HSE gives C incorporated on the O sublattice (C_O) in monoclinic CdSO4·H2O (P21/c, monoclinic) (site 4e at 0.11 0.74 0.61) a (-2/-1) charge transition level above the VBM of 4.38 eV and a (-2/-1) charge transition level below the CBM of 1.24 eV.